Calculated properties

SOGGA gives the Ba4 La1 Mg5(1 1 0) surface [P4/mmm] (11.8 Å thin film) (remark: doubtful) a density of electronic states g(E) within roughly 0.2 eV on either side of the Fermi level of 1.230 states/eV per atom.

DFT-r2SCAN gives the Sb1 Si1 Ti1(1 0 0) surface [P4/nmm] (10.8 Å thin film) a surface energy γ of 1.44 J/m2.